- InAlGa4N6 [Cmmm, no. 65], +1.6% uniaxial deformation along [001], cell otherwise fixed: HISS calculated band gap Eg 2.03 eV
- Pb3CdSSe3 [Amm2, no. 38], Pm site ordering: M06 calculated band gap Eg 1.22 eV
- AlInIr2Ti2Mg2 [P-4m2, no. 115], +1% equibiaxial strain in (001), other strain components zero: MVS calculated band gap Eg 1.06 eV
- La2Rh4GaAl3 [P-4m2]: r2SCAN meta-GGA calculated band gap Eg 0.00 eV
- NiCo2Fe5 [I4/mmm, no. 139], +2% equibiaxial strain in (001), other strain components zero: DFT (PBEsol) calculated band gap Eg 0.00 eV
- Ga4P2AsSb [P3m1, no. 156], -1.5% biaxial strain parallel to (0001): LAK calculated band gap Eg 0.33 eV
- selenium dioxide [Pmc21, no. 26], +1.5% biaxial strain parallel to (100): DFT-LDA calculated band gap Eg 3.58 eV
- Gd2B3C2 [Cmmm, no. 65], +1.5% uniaxial deformation along [001], cell otherwise fixed: r2SCAN+SOC calculated band gap Eg 0.00 eV
- silicon tetrachloride [I-43m, no. 217], at 0.5 gigapascals: r2SCAN0 calculated band gap Eg 8.32 eV
- CuNbO3 [P21/c], -1% biaxial strain in the (001) plane: GW (G0W0@r2SCAN) calculated band gap Eg 1.16 eV [lab value: unstrained CuNbO3 (phase not stated): band gap 2.0 eV (approximate)]
- Pb3Sn3Se5Te [P3m1, no. 156]: r2SCAN meta-GGA calculated band gap Eg 0.18 eV
- Fe4PtPd [F-43m], spins up-up-down-down: AM05 calculated band gap Eg 0.00 eV
- Al2TeS4 [C2/m]: DSH calculated band gap Eg 2.92 eV
- Sc3YN2 [P63/mmc], +2.4% biaxial strain in the (0001) plane, other dimensions held: r2SCAN meta-GGA calculated band gap Eg 0.00 eV
- Zr2SnP [P63/mmc]: N12 calculated band gap Eg 0.00 eV
- Sr2Ca2Sb2Se [I4/mmm]: HSE06 hybrid DFT calculated band gap Eg 1.32 eV